Calculated properties

When the (001) surface of GaCrSe3 (space group Pnma) is calculated with DFT-r2SCAN, the surface energy γ is 0.28 J/m^2.
We ran r²SCAN+rVV10 on AgGaTe₃Zn (space group P4̄, No. 81) (remark: no self-trapped carrier was found) and found that its hole self-trapping energy is 0.00 eV.
When AlNOZn (space group P3m1, No. 156) is calculated with DFT-HSE06, the net spin moment is 0.00 Bohr magnetons per atom.
We ran r²SCAN+rVV10 on AsBiIn₂ (space group I4̄2d, No. 122) and found that its elongation of the Wulff shape is 1, its Wulff shape flatness is 1, its relative area of the most exposed facet family in the Wulff construction is 60 %, its area-averaged γ of the equilibrium crystal shape (ECS) is 0.537 J/m^2, its formation energy ΔE_f for a 5 nm crystallite is -0.037 eV atom⁻¹ and its Wulff shape sphericity Ψ is 0.92.
We ran DFT-r2SCAN on HSb₂Zr₂ (space group P4̄m2, No. 115) and found that its density is 7.34 g/cm³, its decomposition energy ΔE_d (compound minus competing phases) is 127 meV per atom, its cohesive energy of the solid is 4.41 eV atom⁻¹ and its DOS at E_F is 0.33 per eV per atom.
We ran HSE06+D3 on Ga2SiTe (space group I-42d) and found that its calculated minimum direct band gap is 1.52 eV, its calculated band gap with SOC is 1.22 eV, its density is 4.92 g/cm³ and its decomposition energy ΔE_d (compound minus competing phases) is 37 meV per atom.
When FeN₃Sr₃ (space group P6₃/m, No. 176) is calculated with DFT-r2SCAN, the mean atomic volume is 18.9 Å³/atom.
When TiZn₂Zr(110) surface (space group P4/mmm, No. 123) is calculated with DFT-r2SCAN, the meta-GGA (r2SCAN) adsorption energy for *F is -2.64 eV.